YP₇ (P2₁/c) was studied in r2SCAN + spin-orbit coupling (remark: The undoped crystal's own electrons and holes change the coefficient by 10 μV/K or more up to 10¹⁸ per cm³ at 600 K and up to 10¹⁹ at 900 K, and the second set's often at heavier doping and lower temperature too. Those values, of which some even have their sign reversed, hang on the gap, and on giving electrons and holes the same relaxation time. r2SCAN usually makes a gap too narrow. HSE06 gives these bands a gap of 1.14 eV), where its thermopower S (undoped, T = 600 K) equals -64 uV/K and its thermopower S (undoped, T = 900 K) equals -106 uV/K.
Within r²SCAN, La₂OS₂ (Pnma) (T = 300 K) is found to have a phonon frequency at which cumulative κ_lat reaches 50% of the total of 42 cm-1 and a phonon frequency at which cumulative κ_lat reaches 90% of the total of 114 cm-1.
Within r2SCAN + spin-orbit coupling, electron carriers in Al₂ZnSe₃S (P1) is found to have a thermoelectric power (TEP) at 900 K with doping of 1e+18 per cubic centimetre of -504 uV/K, a thermoelectric power (TEP) at 900 K with doping of 1e+19 per cubic centimetre of -314 uV/K and a thermoelectric power (TEP) at 900 K with doping of 1e+20 per cubic centimetre of -175 uV/K.
BaP₃ (C2/m) (T = 600 K) was studied in r2SCAN+rVV10, where its single-grain lattice thermal conductivity κl (a axis, 100 nm grain) equals 1.0 W/mK, its lattice thermal conductivity κL of an individual 100 nm crystallite along the b axis equals 0.94 W/mK and its intragrain lattice thermal conductivity along c for a grain size of 100 nm equals 1.3 W/mK.